Simulation summary

| Formula | Space group | System | Theory | Remark | Isotropic hyperfine constant a(²⁹Si) [MHz] | Silicon-29 dipolar hyperfine coupling constant (A∥ − A_iso)/2 [MHz] |
|---|---|---|---|---|---|---|
| diamond cubic silicon | No. 227 | Zn substitutional (Zn_Si), charge -1, spin 1/2, about Cs symmetry, nucleus: Si with 4 Si at 2.35 to 2.36 Å, 3.8 Å from the atom with the most spin | PBEsol on HSE06 geometries | the isotropic part lacks core polarization | -11.4 | -3.74 |